First-principles data

Compound  Case  Theory  Remark  Apparent activation barrier, referenced to the gas-phase reactant [eV]
reaction Ru(dmpd)2* → Ru(CH3C(CH)CHC(CH2)CH3)(dmpd)* + H* on Ru(0001) precovered with 0.6 dmpd per nm²  1.59 nm² cell, dmpd: 2,4-dimethylpentadienyl  r²SCAN+rVV10//rev-vdW-DF2  the same calculation in rev-vdW-DF2 missed its lab check on clean surfaces' barriers; any barrier to entering the layer is left out  -1.50
dissociation of adsorbed Ir(hfac)(CO)2 into adsorbed Ir(hfac)(CO) and adsorbed CO on Ir(211) carrying 4.4 preadsorbed Al atoms per nm²  1.82 nm² cell, hfac: hexafluoroacetylacetonate  r²SCAN+rVV10//rev-vdW-DF2  the same calculation in rev-vdW-DF2 missed its lab check on clean surfaces' barriers  -5.94
reaction MoCp2Cl2* → MoCpCl2* + (Cp)* on Mo(110) precovered with 1.7 (Cp) per nm²  slab area 1.75 × 10⁻¹⁴ cm² per cell  rev-vdW-DF2  this method missed its lab check on clean surfaces' barriers; the path may rise further; any barrier to entering the layer is left out; only an estimate, as no saddle converged  -2.05
N2H4* → 2 NH2* on Rh(111) with 1.9 EtCp/nm² preadsorbed  slab area 1.57 × 10⁻¹⁴ cm² per cell  r²SCAN+rVV10//rev-vdW-DF2  the same calculation in rev-vdW-DF2 missed its lab check on clean surfaces' barriers; any barrier to entering the layer is left out; the slab's lower magnetic state isn't used  -0.77